compound; symmetry; functional; result
SrTeS3; Pna21; r2SCAN+rVV10; "r.m.s. amplitude of vibration of strontium parallel to the a axis at 298 K 0.119 angstrom; rms vibrational amplitude of Sr in the b direction at 298 K 0.144 angstrom; square root of the c-axis mean-square displacement (MSD) of Sr at 298 K 0.159 angstrom; r.m.s. amplitude of vibration of tellurium parallel to the a axis at 298 K 0.108 angstrom; rms vibrational amplitude of Te in the b direction at 298 K 0.115 angstrom; square root of the c-axis mean-square displacement (MSD) of Te at 298 K 0.117 angstrom"
molybdenum oxytrifluoride; Cm; r2SCAN+U+rVV10; "r.m.s. amplitude of vibration of fluorine parallel to the a axis at 298 K 0.116 angstrom; rms vibrational amplitude of F in the b direction at 298 K 0.113 angstrom; square root of the c-axis mean-square displacement (MSD) of F at 298 K 0.120 angstrom"
MnPdSe4Ti; Cm; r²SCAN; "r.m.s. amplitude of vibration of titanium parallel to the a axis at 298 K 0.107 angstrom; rms vibrational amplitude of Ti in the b direction at 298 K 0.098 angstrom; square root of the c-axis mean-square displacement (MSD) of Ti at 298 K 0.093 angstrom; r.m.s. amplitude of vibration of selenium parallel to the a axis at 298 K 0.107 angstrom; rms vibrational amplitude of Se in the b direction at 298 K 0.099 angstrom; square root of the c-axis mean-square displacement (MSD) of Se at 298 K 0.097 angstrom"
Cd2Si2As3P; C2; r²SCAN; "r.m.s. amplitude of vibration of cadmium parallel to the a axis at 298 K 0.123 angstrom; rms vibrational amplitude of Cd in the b direction at 298 K 0.114 angstrom; square root of the c-axis mean-square displacement (MSD) of Cd at 298 K 0.115 angstrom; r.m.s. amplitude of vibration of silicon parallel to the a axis at 298 K 0.085 angstrom; rms vibrational amplitude of Si in the b direction at 298 K 0.087 angstrom; square root of the c-axis mean-square displacement (MSD) of Si at 298 K 0.087 angstrom"
CdO3Zn2; Cc; r²SCAN; "r.m.s. amplitude of vibration of oxygen parallel to the a axis at 298 K 0.095 angstrom; rms vibrational amplitude of O in the b direction at 298 K 0.093 angstrom; square root of the c-axis mean-square displacement (MSD) of O at 298 K 0.097 angstrom"
SnV4O12; C2; r²SCAN; "r.m.s. amplitude of vibration of tin parallel to the a axis at 298 K 0.079 angstrom; rms vibrational amplitude of Sn in the b direction at 298 K 0.091 angstrom; square root of the c-axis mean-square displacement (MSD) of Sn at 298 K 0.104 angstrom; r.m.s. amplitude of vibration of vanadium parallel to the a axis at 298 K 0.106 angstrom; rms vibrational amplitude of V in the b direction at 298 K 0.118 angstrom; square root of the c-axis mean-square displacement (MSD) of V at 298 K 0.089 angstrom"
O9YZr4; P1; r²SCAN; "r.m.s. amplitude of vibration of oxygen parallel to the a axis at 298 K 0.075 angstrom; rms vibrational amplitude of O in the b direction at 298 K 0.078 angstrom; square root of the c-axis mean-square displacement (MSD) of O at 298 K 0.073 angstrom"
CaHfSi2O7; C2; r²SCAN; "r.m.s. amplitude of vibration of calcium parallel to the a axis at 298 K 0.102 angstrom; rms vibrational amplitude of Ca in the b direction at 298 K 0.071 angstrom; square root of the c-axis mean-square displacement (MSD) of Ca at 298 K 0.138 angstrom; r.m.s. amplitude of vibration of hafnium parallel to the a axis at 298 K 0.059 angstrom; rms vibrational amplitude of Hf in the b direction at 298 K 0.057 angstrom; square root of the c-axis mean-square displacement (MSD) of Hf at 298 K 0.059 angstrom"
Cu2Al2TeSe3; C2; r²SCAN; "r.m.s. amplitude of vibration of tellurium parallel to the a axis at 298 K 0.100 angstrom; rms vibrational amplitude of Te in the b direction at 298 K 0.093 angstrom; square root of the c-axis mean-square displacement (MSD) of Te at 298 K 0.096 angstrom; r.m.s. amplitude of vibration of selenium parallel to the a axis at 298 K 0.094 angstrom; rms vibrational amplitude of Se in the b direction at 298 K 0.096 angstrom; square root of the c-axis mean-square displacement (MSD) of Se at 298 K 0.095 angstrom"
Hg2MgTe3; Cmc21; r2SCAN+rVV10; "r.m.s. amplitude of vibration of magnesium parallel to the a axis at 298 K 0.156 angstrom; rms vibrational amplitude of Mg in the b direction at 298 K 0.155 angstrom; square root of the c-axis mean-square displacement (MSD) of Mg at 298 K 0.153 angstrom; r.m.s. amplitude of vibration of mercury parallel to the a axis at 298 K 0.201 angstrom; rms vibrational amplitude of Hg in the b direction at 298 K 0.205 angstrom; square root of the c-axis mean-square displacement (MSD) of Hg at 298 K 0.203 angstrom"
BiMnS2Cl; Pnma; r²SCAN; "r.m.s. amplitude of vibration of sulfur parallel to the a axis at 298 K 0.095 angstrom; rms vibrational amplitude of S in the b direction at 298 K 0.096 angstrom; square root of the c-axis mean-square displacement (MSD) of S at 298 K 0.104 angstrom; r.m.s. amplitude of vibration of chlorine parallel to the a axis at 298 K 0.135 angstrom; rms vibrational amplitude of Cl in the b direction at 298 K 0.115 angstrom; square root of the c-axis mean-square displacement (MSD) of Cl at 298 K 0.117 angstrom"
BaB2S3O13; Pnma; r²SCAN; "r.m.s. amplitude of vibration of barium parallel to the a axis at 298 K 0.088 angstrom; rms vibrational amplitude of Ba in the b direction at 298 K 0.098 angstrom; square root of the c-axis mean-square displacement (MSD) of Ba at 298 K 0.089 angstrom; r.m.s. amplitude of vibration of boron parallel to the a axis at 298 K 0.090 angstrom; rms vibrational amplitude of B in the b direction at 298 K 0.102 angstrom; square root of the c-axis mean-square displacement (MSD) of B at 298 K 0.082 angstrom"
Ag2GeS2Se2Sr; C2; r²SCAN; "r.m.s. amplitude of vibration of sulfur parallel to the a axis at 298 K 0.121 angstrom; rms vibrational amplitude of S in the b direction at 298 K 0.130 angstrom; square root of the c-axis mean-square displacement (MSD) of S at 298 K 0.117 angstrom"
Ba2BiInS5; Cmc21; r2SCAN+rVV10; "r.m.s. amplitude of vibration of barium parallel to the a axis at 298 K 0.092 angstrom; rms vibrational amplitude of Ba in the b direction at 298 K 0.111 angstrom; square root of the c-axis mean-square displacement (MSD) of Ba at 298 K 0.111 angstrom; r.m.s. amplitude of vibration of bismuth parallel to the a axis at 298 K 0.101 angstrom; rms vibrational amplitude of Bi in the b direction at 298 K 0.101 angstrom; square root of the c-axis mean-square displacement (MSD) of Bi at 298 K 0.107 angstrom"
GaInS2Se2Zn; C2; r²SCAN; "r.m.s. amplitude of vibration of zinc parallel to the a axis at 298 K 0.111 angstrom; rms vibrational amplitude of Zn in the b direction at 298 K 0.117 angstrom; square root of the c-axis mean-square displacement (MSD) of Zn at 298 K 0.111 angstrom; r.m.s. amplitude of vibration of indium parallel to the a axis at 298 K 0.103 angstrom; rms vibrational amplitude of In in the b direction at 298 K 0.113 angstrom; square root of the c-axis mean-square displacement (MSD) of In at 298 K 0.105 angstrom"
Co7Nb2; Fmmm; r²SCAN; "r.m.s. amplitude of vibration of niobium parallel to the a axis at 298 K 0.073 angstrom; rms vibrational amplitude of Nb in the b direction at 298 K 0.074 angstrom; square root of the c-axis mean-square displacement (MSD) of Nb at 298 K 0.071 angstrom; r.m.s. amplitude of vibration of cobalt parallel to the a axis at 298 K 0.076 angstrom; rms vibrational amplitude of Co in the b direction at 298 K 0.068 angstrom; square root of the c-axis mean-square displacement (MSD) of Co at 298 K 0.075 angstrom"
As4GeSi2; I-42m; r²SCAN; "square root of the c-axis mean-square displacement (MSD) of Ge at 298 K 0.084 angstrom; r.m.s. amplitude of thermal vibration of Ge transverse to the c-axis at T = 298 K 0.095 angstrom; square root of the c-axis mean-square displacement (MSD) of Si at 298 K 0.092 angstrom; r.m.s. amplitude of thermal vibration of Si transverse to the c-axis at T = 298 K 0.087 angstrom; square root of the c-axis mean-square displacement (MSD) of As at 298 K 0.090 angstrom; r.m.s. amplitude of thermal vibration of As transverse to the c-axis at T = 298 K 0.091 angstrom"
B3Be3F4LiO9Sr3; R3m; r²SCAN; "square root of the c-axis mean-square displacement (MSD) of Li at 298 K 0.135 angstrom; r.m.s. amplitude of thermal vibration of Li transverse to the c-axis at T = 298 K 0.127 angstrom; square root of the c-axis mean-square displacement (MSD) of Sr at 298 K 0.092 angstrom; r.m.s. amplitude of thermal vibration of Sr transverse to the c-axis at T = 298 K 0.091 angstrom; square root of the c-axis mean-square displacement (MSD) of Be at 298 K 0.091 angstrom; r.m.s. amplitude of thermal vibration of Be transverse to the c-axis at T = 298 K 0.082 angstrom"
Ti3VC4; Cmmm; r²SCAN; "r.m.s. amplitude of vibration of carbon parallel to the a axis at 298 K 0.057 angstrom; rms vibrational amplitude of C in the b direction at 298 K 0.057 angstrom; square root of the c-axis mean-square displacement (MSD) of C at 298 K 0.057 angstrom"
AGGS; I-4; r²SCAN; "square root of the c-axis mean-square displacement (MSD) of S at 298 K 0.119 angstrom; r.m.s. amplitude of thermal vibration of S transverse to the c-axis at T = 298 K 0.107 angstrom"
AuGaS2; Cc; r²SCAN; "r.m.s. amplitude of vibration of sulfur parallel to the a axis at 298 K 0.102 angstrom; rms vibrational amplitude of S in the b direction at 298 K 0.110 angstrom; square root of the c-axis mean-square displacement (MSD) of S at 298 K 0.115 angstrom"
Cu2HgS2Se2Sn; Fmm2; r²SCAN; "r.m.s. amplitude of vibration of copper parallel to the a axis at 298 K 0.143 angstrom; rms vibrational amplitude of Cu in the b direction at 298 K 0.131 angstrom; square root of the c-axis mean-square displacement (MSD) of Cu at 298 K 0.146 angstrom; r.m.s. amplitude of vibration of mercury parallel to the a axis at 298 K 0.163 angstrom; rms vibrational amplitude of Hg in the b direction at 298 K 0.148 angstrom; square root of the c-axis mean-square displacement (MSD) of Hg at 298 K 0.148 angstrom"
Cd2SeTe3Zn2; C2; r2SCAN+rVV10; "r.m.s. amplitude of vibration of tellurium parallel to the a axis at 298 K 0.119 angstrom; rms vibrational amplitude of Te in the b direction at 298 K 0.116 angstrom; square root of the c-axis mean-square displacement (MSD) of Te at 298 K 0.116 angstrom; r.m.s. amplitude of vibration of selenium parallel to the a axis at 298 K 0.110 angstrom; rms vibrational amplitude of Se in the b direction at 298 K 0.115 angstrom; square root of the c-axis mean-square displacement (MSD) of Se at 298 K 0.115 angstrom"
C40 NbSi2; P6222; r²SCAN; "square root of the c-axis mean-square displacement (MSD) of Nb at 298 K 0.048 angstrom; r.m.s. amplitude of thermal vibration of Nb transverse to the c-axis at T = 298 K 0.048 angstrom; square root of the c-axis mean-square displacement (MSD) of Si at 298 K 0.061 angstrom; r.m.s. amplitude of thermal vibration of Si transverse to the c-axis at T = 298 K 0.067 angstrom"
K2Hg3Ge2S8; C2; r2SCAN+rVV10; "r.m.s. amplitude of vibration of germanium parallel to the a axis at 298 K 0.110 angstrom; rms vibrational amplitude of Ge in the b direction at 298 K 0.120 angstrom; square root of the c-axis mean-square displacement (MSD) of Ge at 298 K 0.105 angstrom; r.m.s. amplitude of vibration of sulfur parallel to the a axis at 298 K 0.125 angstrom; rms vibrational amplitude of S in the b direction at 298 K 0.149 angstrom; square root of the c-axis mean-square displacement (MSD) of S at 298 K 0.122 angstrom"
AsFeNTh; P4/nmm; r²SCAN; square root of the c-axis mean-square displacement (MSD) of N at 298 K 0.087 angstrom
MnO3Zn2; Cc; r2SCAN+U; "r.m.s. amplitude of vibration of oxygen parallel to the a axis at 298 K 0.091 angstrom; rms vibrational amplitude of O in the b direction at 298 K 0.090 angstrom; square root of the c-axis mean-square displacement (MSD) of O at 298 K 0.092 angstrom"
SrTiTeO6; P312; r²SCAN; "square root of the c-axis mean-square displacement (MSD) of O at 298 K 0.093 angstrom; r.m.s. amplitude of thermal vibration of O transverse to the c-axis at T = 298 K 0.087 angstrom"
MgSO3·6H2O; R3; r2SCAN+rVV10; "square root of the c-axis mean-square displacement (MSD) of Mg at 298 K 0.133 angstrom; r.m.s. amplitude of thermal vibration of Mg transverse to the c-axis at T = 298 K 0.115 angstrom; square root of the c-axis mean-square displacement (MSD) of H at 298 K 0.200 angstrom; r.m.s. amplitude of thermal vibration of H transverse to the c-axis at T = 298 K 0.177 angstrom; square root of the c-axis mean-square displacement (MSD) of S at 298 K 0.128 angstrom; r.m.s. amplitude of thermal vibration of S transverse to the c-axis at T = 298 K 0.143 angstrom"
AlCdCuTe3; Cm; r2SCAN+rVV10; "r.m.s. amplitude of vibration of copper parallel to the a axis at 298 K 0.141 angstrom; rms vibrational amplitude of Cu in the b direction at 298 K 0.130 angstrom; square root of the c-axis mean-square displacement (MSD) of Cu at 298 K 0.139 angstrom; r.m.s. amplitude of vibration of cadmium parallel to the a axis at 298 K 0.135 angstrom; rms vibrational amplitude of Cd in the b direction at 298 K 0.143 angstrom; square root of the c-axis mean-square displacement (MSD) of Cd at 298 K 0.135 angstrom"
Cu2Li2O9S2; P42; r²SCAN; "square root of the c-axis mean-square displacement (MSD) of O at 298 K 0.126 angstrom; r.m.s. amplitude of thermal vibration of O transverse to the c-axis at T = 298 K 0.119 angstrom"
MgCoPdO4; Imma; r2SCAN+U; "r.m.s. amplitude of vibration of palladium parallel to the a axis at 298 K 0.058 angstrom; rms vibrational amplitude of Pd in the b direction at 298 K 0.053 angstrom; square root of the c-axis mean-square displacement (MSD) of Pd at 298 K 0.058 angstrom; r.m.s. amplitude of vibration of oxygen parallel to the a axis at 298 K 0.077 angstrom; rms vibrational amplitude of O in the b direction at 298 K 0.072 angstrom; square root of the c-axis mean-square displacement (MSD) of O at 298 K 0.077 angstrom"